At the the Wannier-Mott model (on r²SCAN's masses and permittivity) level, Cu2B2SeS3 (C2, no. 5) (remark: by the Wannier-Mott model) shows a theoretical exciton binding energy Eb accounted for in the optical band gap of 0.05 eV.
According to r2SCAN, LiTi63 (Fmm2) has a theoretical E_gap of 0.0 eV.
According to r2SCAN, the (01-12) surface of Pd3Se2 (R32) has a surface formation energy of 0.8 J/m^2.
At the PBEsol level, Zr6FeAl2 (P-62m, no. 189) shows a theoretical E_gap of 0.0 eV.
According to r²SCAN+rVV10, MgNi2Sb (Fm-3m) has a magnetic moment per atom of 0.0 μB per atom.
According to r2SCAN, MgHfN2 (R-3m, no. 166) has a formation energy per atom of -1.7 eV/atom.
According to r2SCAN, BiNi2InO6 (R3, no. 146) has a bulk modulus of 164 GPa.
According to r²SCAN+rVV10, CdZr(AsO4)2 (I-4m2, no. 119) has a conduction-band density of states effective mass of 0.43 m0, a hole DOS mass of 3.21 m0, a smallest splitting between the lowest and next conduction bands near the conduction band minimum of 0.99 eV, a m*e along the lightest axis of 0.40 m0, an effective electron mass mn* in the direction of largest mass of 0.47 m0 and a magnitude of the exchange splitting of the conduction band edge of 0.00 eV.
According to HSE06, Pb4TiO10 (P-1) has a theoretical smallest direct gap of 1.46 eV, a theoretical Eg^SOC of 1.50 eV, a density ρ of 8.79 g cm⁻³ and a decomposition energy (negative if stable) of 43 meV atom⁻¹.
According to G0W0 from r²SCAN, before the exciton, PrHf2F11 (Ibam, no. 72) (remark: 4f levels left out) has a one-shot GW bandgap before subtracting the exciton binding energy of 11.21 eV.
According to G0W0 from r²SCAN (with r²SCAN's spin-orbit coupling added), Al2Te3 (Pmmn, no. 59) has a theoretical spin-orbit-corrected G0W0 minimum direct gap of 1.98 eV and a theoretical minimum direct gap minus fundamental gap from G0W0 with spin-orbit coupling of 0.25 eV.
At the r2SCAN level, CeZnGe (P63/mmc, no. 194) shows a volume of 22 Å³ per atom.
According to r2SCAN, YPt8P2 (C2/m, no. 12) has a bulk modulus of 197 GPa.
At the HSE06 level, TlBiSe2 (R-3m, no. 166) shows a theoretical smallest direct gap of 0.50 eV and a theoretical Eg^SOC of 0.12 eV.
At the HSE06 level, Gd3FeO6 (Cmc21, no. 36) shows a theoretical smallest direct gap of 4.49 eV.
At the r2SCAN level, Sc5Se2(11-1) surface (C2/c, no. 15) shows a surface formation energy of 1.0 J/m^2.